Simulation summary

Task: estimate the r2SCAN result for the (10-10) surface of yttrium gold aluminum oxide Y2AuAlO5 (P31m, trigonal).
Answer: surface energy γ 0.9 J/m2

Q: What does r2SCAN+rVV10 give for the (110) surface of magnesium cadmium sulfide Mg3CdS4 (Pm-3m, cubic)?
A: The surface energy γ is 0.8 J/m2.

Task: estimate the r2SCAN result for the (121) surface of CuInSi2P4 (I-4).
Answer: surface energy γ 1.0 J/m2

Q: What does r2SCAN+rVV10 give for B5As3S3 (230) (Pna21, orthorhombic)?
A: The surface energy γ is 1.1 J/m2.

Task: estimate the r2SCAN result for the (0001) surface of yttrium silicide YSi3 (P-6m2, hexagonal).
Answer: surface energy γ 0.7 J/m2

Q: What does r2SCAN give for Ta14Nb4W6GeS3 (001) (P4mm, tetragonal)?
A: The surface energy γ is 0.2 J/m2.

Q: What does r2SCAN+rVV10 give for Nb3SeS3 (11-20) (P63/m, hexagonal)?
A: The surface energy γ is 1.0 J/m2.

Q: What does r2SCAN give for the (001) surface of Fe13Ir3 intermetallic (P4/mmm, tetragonal)?
A: The surface energy γ is 2.7 J/m2.